Q: What does r²SCAN+rVV10 give for the reaction Si(nPr)(OMe)3 → SiC5H13O2* + CH2O* + H* (in which further bonds part too; Si(nPr)(OMe)3 = trimethoxy(propyl)silane) on clean (110) surface of molybdenum (slab cell with a surface area of 1.12 nm²)?
A: The d_TS(C–H) of the bond cleaved in the reaction is 1.49 angstrom and the lower bound for the imaginary normal-mode frequency of the first-order saddle point is 1108 cm-1.

Task: estimate the r²SCAN+rVV10 result for the reaction hexyne → C6H9* + H* (by C-H scission; hexyne = 3-hexyne) on bare W(110) (1.13 nm² cell).
Answer: d_TS(C–H) of the bond cleaved in the reaction 1.64 angstrom, lower bound for the imaginary normal-mode frequency of the first-order saddle point 974 cm-1 and ΔZPE‡ relative to the separated reactants -0.18 eV

Q: What does r²SCAN+rVV10 give for the reaction HfCpCl3 → C5H4Cl3Hf* + H* (by C-H scission; HfCpCl3 = trichloro(cyclopentadienyl)hafnium) on bare Ru(0001) (1.01 nm² cell)?
A: The d_TS(C–H) of the bond cleaved in the reaction is 1.53 angstrom, the lower bound for the imaginary normal-mode frequency of the first-order saddle point is 932 cm-1 and the ΔZPE‡ relative to the separated reactants is -0.20 eV.

Q: What does r²SCAN+rVV10 give for the reaction hexyne → C6H9* + H* (by C-H scission, on the surface's metal atoms; hexyne = 3-hexyne) on bare TiN(100) (1.16 nm² cell)?
A: The d_TS(C–H) of the bond cleaved in the reaction is 1.64 angstrom, the lower bound for the imaginary normal-mode frequency of the first-order saddle point is 800 cm-1 and the ΔZPE‡ relative to the separated reactants is -0.21 eV.

Q: What does r²SCAN+rVV10 give for the reaction SiMe2(C2H4CF3)(NMe2) → C7H15F3NSi* + H* (by C-H scission; SiMe2(C2H4CF3)(NMe2) = (dimethylamino)dimethyl(3,3,3-trifluoropropyl)silane) on clean (111) surface of copper (slab cell with a surface area of 0.88 nm²) (remark: crowded by its periodic images)?
A: The d_TS(C–H) of the bond cleaved in the reaction is 2.10 angstrom, the lower bound for the imaginary normal-mode frequency of the first-order saddle point is 36 cm-1 and the ΔZPE‡ relative to the separated reactants is -0.16 eV.

Task: estimate the r²SCAN+rVV10 result for the reaction Hf(MeCp)2Me2 → C14H19Hf* + H* (by C-H scission; Hf(MeCp)2Me2 = dimethylbis(methylcyclopentadienyl)hafnium) on bare Pt(111) (1.07 nm² cell) (remark: its electronic state is in doubt).
Answer: d_TS(C–H) of the bond cleaved in the reaction 1.46 angstrom and lower bound for the imaginary normal-mode frequency of the first-order saddle point 960 cm-1

Task: estimate the r²SCAN+rVV10 result for the reaction CH3* + H* → CH4(g) (recombinative desorption) at two bonded surface atoms (Ga-CH3 and N-H) on otherwise clean GaN(10-10), strained by −3.0% in its plane (1.24 nm² cell).
Answer: R(C-H) in the transition-state geometry, new bond 1.38 angstrom, d(Ga–C) at the TS (bond cleaved) 2.18 angstrom, d(N–H) at the TS (bond cleaved) 1.45 angstrom and lower bound on the size of the imaginary frequency along the reaction coordinate at the TS 1537 cm-1

Q: What does r²SCAN+rVV10 give for the reaction Ru(EtCp)(NC4H4) → C11H12NRu* + H* (by C-H scission; Ru(EtCp)(NC4H4) = (ethylcyclopentadienyl)(pyrrolyl)ruthenium) on bare C54-phase TiSi2(001) (slab cell with a surface area of 1.57 nm²) (remark: the slab has a lower form)?
A: The d_TS(C–H) of the bond cleaved in the reaction is 1.62 angstrom, the lower bound for the imaginary normal-mode frequency of the first-order saddle point is 1146 cm-1 and the ΔZPE‡ relative to the separated reactants is -0.18 eV.

Task: estimate the r²SCAN+rVV10 result for the reaction Mo(NMe2)4 → C8H23MoN4* + H* (by C-H scission; Mo(NMe2)4 = tetrakis(dimethylamido)molybdenum) on bare Co(0001) (0.84 nm² cell) (remark: crowded by its periodic images).
Answer: d_TS(C–H) of the bond cleaved in the reaction 1.44 angstrom and lower bound for the imaginary normal-mode frequency of the first-order saddle point 714 cm-1

Task: estimate the r²SCAN+rVV10 result for the reaction CH3* + H* → CH4(g) (recombinative desorption) at the two atoms of one dimer (Ga-CH3 and P-H) on otherwise clean GaP(001) with the (2×4) mixed-dimer reconstruction (lateral cell area of 2.36 nm²) (remark: the surface rearranged as it relaxed).
Answer: R(C-H) in the transition-state geometry, new bond 1.54 angstrom, d(Ga–C) at the TS (bond cleaved) 2.17 angstrom, d(P–H) at the TS (bond cleaved) 1.70 angstrom and lower bound on the size of the imaginary frequency along the reaction coordinate at the TS 1195 cm-1